Simulation summary

rev-vdW-DF2 predicts that HCO adsorbed on Mo(321) precovered with 1.8 acac per nm² (1.67 nm² cell, acac: acetylacetonate) (remark: the layer has a lower arrangement that the search missed) has a Bader charge on the adsorbate (net) of -1.21 e, a Δφ on adsorption of 0.03 eV and an upper end of the adsorbate's harmonic vibrational spectrum of 2908 cm⁻¹.
ωB97M-V//r²SCAN+rVV10 with a CCSD(T) cluster correction predicts that the etch step (*O)2SiF2 + HF(g) + NH3(g) → (*O)SiF3 + *OH + NH3(g) (HF breaking the Si-O back bond, with NH3 as the proton's relay; once the site has reacted with 1 HF) on amorphous SiO2 surface bearing 4.1 OH per square nanometre (four-coordinate silicon site, initial bond distances 1.57 and 1.57 Å to fluorine, 1.61 and 1.61 Å to oxygen, 1.45 nm² cell) (remark: not checked against measurements; one patch of a glass that a learned potential made; one site of one small amorphous model; the surface is metastable, as it has a lower form) has an E_rxn, isolated reactants to isolated products of -0.30 eV and a reaction energy before product desorption, relative to the separated reactants of -0.97 eV.
HSE06 ΔSCF on r²SCAN geometries gives Li on the Zn site in zinc selenide (ZnSe) (charge -1, atom: Zn with 4 Se at 2.41 to 2.47 Å, 4.0 Å from the defect) (remark: such values missed their lab check, which had only other elements) a Zn 2p core-level shift relative to the perfect crystal of -0.39 eV.
transition-state theory on r²SCAN+rVV10 predicts that a single Ag adatom on Ru(0001) under 3% of biaxial tension (remark: not checked against measurements; only a scale, as the barrier is under 3 kT) has a jump rate per path along the easiest diffusion direction at 100 °C of 1e+11 s⁻¹, a jump rate per path along the easiest diffusion direction at 250 °C of 2.1e+11 s⁻¹ and a jump rate per path along the easiest diffusion direction at 400 °C of 3.1e+11 s⁻¹.
r²SCAN+rVV10 gives the etch step (*Ge)(*GeCl)(*Si)SiCl → the surface without it + SiCl2(g) (SiCl2 leaving, with its neighbour's Cl; once the site has reacted with 1 Cl2) on bare Si0.5Ge0.5(100), with buckled dimers (p(2×2)) (1.22 nm² cell) (remark: for the first to leave a perfect terrace; one random arrangement of the alloy) an outward surface dipole change per cell from before to after the step, with any gas-phase product removed of 0.30 e Å.
DFT-r2SCAN predicts that intermetallic Mo3Al (Pm-3n) has an incompressibility of 235 GPa.
PBEsol on HSE06 geometries predicts that N on the O site complexed with Y on the Ge site in α-quartz GeO2 (q = 0, S = 1, approximate C1 symmetry) has an integrated spin density summed over all Ge sites of 0.01 electrons, an integrated spin density summed over all N sites of 1.78 electrons, an integrated spin density summed over all O sites of 0.21 electrons and an integrated spin density summed over all Y sites of -0.01 electrons.
LAK ΔSCF on r²SCAN geometries gives an O atom (neighbours Ga at 1.81 Å (which has 4 O), Ga at 1.84 Å (5 O), Zn at 2.06 Å (4 O)) in amorphous ternary oxide containing gallium and zinc in a mole ratio of 2 to 1 (quenched, defect-free, sample ID 8) (remark: not checked against measurements; a learned potential made the glass) an O 1s binding energy relative to the average for oxygen in the defect-free film of -0.09 eV.
rev-vdW-DF2 gives an adatom of vanadium on free-standing monolayer 2H-WS2 (remark: not checked against measurements) an E_form (neutral, bcc V reference) of 3.34 eV.
DFT-r2SCAN predicts that V_O containing one H in amorphous In_4Sn_1Zn_1O_x (two H–In bonds (1.78 Å, 1.89 Å), first O neighbour of H at 2.40 Å, defect in the -1 charge state) (remark: a learned potential made the glass; this method's wavenumbers just missed their lab check) has a highest-frequency H vibrational mode (harmonic) of 1813 cm⁻¹ and a Bader charge of H of -0.42 e.
rev-vdW-DF2 predicts that Al(Me-amd)Cl2 adsorbed on Al/Cu-terminated η2-CuAl(001) (axes b < c < a) (Me-amd: N,N'-dimethylacetamidinate) has a shortest interfacial Al–Cu bond, adsorbate Al to surface Cu of 2.29 angstrom, a shortest Al-Al bond length at the adsorbate/surface interface of 2.96 angstrom, a shortest interfacial N–Al bond, adsorbate N to surface Al of 1.98 angstrom, a shortest interfacial Cl–Al bond, adsorbate Cl to surface Al of 2.55 angstrom, an Al-N bond length of the adsorbed species of 1.90 angstrom and a longest C–N bond in the adsorbed species of 1.47 angstrom.
DFT-PBEsol gives interstitial Cr in fluorite CaF2 (in the lowest-lying minimum on its diffusion path) (remark: depends on the cell's size; the supercell may bias an open shell's anisotropy; not checked against measurements) a diagonal component of the isotropic elastic dipole tensor, P_11 = P_22 = P_33 (charge state +1, E_F at VBM, positive for lattice expansion) of 7.4 eV.
r²SCAN with semicore states gives an O atom (bonded to 2 In and 2 Zn at 2.03 to 2.24 Å) in amorphous In-Zn oxide (In:Zn = 2:1) (defect-free, quenched sample 8) (remark: such values missed their lab check; a learned potential made the glass; the sign means little, as η is near 1) a ¹⁷O quadrupole coupling C_Q (eQV_zz/h) of 4.20 MHz.
DFT-r2SCAN predicts that an In atom (neighbours O at 2.05, 2.09, 2.13, 2.16 and 2.18 Å; nearest metal Zn at 2.94 Å; 4.96 Å from the defect) at an O vacancy with one H 3.4 Å away (charge 0; as H on metal; the missing O was bonded to 2 Ga and 1 Zn; the metals nearest to the vacant site are Ga at 1.3 Å, Ga at 2.0 Å, Zn at 2.6 Å, Zn at 3.1 Å and Zn at 3.4 Å) in a-InGaZnO (In:Ga:Zn = 1:1:2) (remark: not checked against measurements; a learned potential made the glass; this method's Ga and In couplings were 30 to 70% too small in two measured radicals; the isotropic part lacks core polarization; this form is never the stable one in HSE06) has a ¹¹⁵In isotropic hyperfine coupling constant of 92.3 MHz, a principal ¹¹⁵In hyperfine coupling constant of least magnitude of 89.4 MHz, a principal hyperfine parameter A_ii of ¹¹⁵In (second largest in magnitude) of 90.6 MHz and a ¹¹⁵In hyperfine coupling tensor principal component (largest in magnitude) of 96.9 MHz.
PBEsol on r²SCAN geometries predicts that Si on W's site in amorphous W64B20N16 (mean over sites) (remark: not checked against measurements; a learned potential made the glass) has an E_sub with μ_Si and μ_W set to the bulk elements of 0.28 eV.
transition-state theory on r²SCAN+rVV10 with RPBE's prefactor predicts that an isolated Ta adatom at the A step of stepped Ni(111) (square microfacet) (remark: this method missed its lab check on barriers; the adatom is metastable, as it's lower once it enters or rearranges the surface) has a step-edge diffusion hop rate per path along the lower side of the step at 25 °C of 1.4e+06 s⁻¹, a step-edge diffusion hop rate per path along the lower side of the step at 100 °C of 2.5e+07 s⁻¹, a step-edge diffusion hop rate per path along the lower side of the step at 250 °C of 6.8e+08 s⁻¹ and a step-edge diffusion hop rate per path along the lower side of the step at 400 °C of 4.2e+09 s⁻¹.